DFT results

r2SCAN predicts that an In atom (bonded to 5 O at 2.07 to 2.26 Å) in InGaZnO4 in a low-density amorphous state at 5.24 g/cm³ (non-defective cell, melt-quench realization 5) (remark: such values missed their lab check, which had only other elements; a learned potential made the glass) has a ¹¹⁵In quadrupolar coupling constant C_Q of 206 MHz and a quadrupolar asymmetry of 0.87.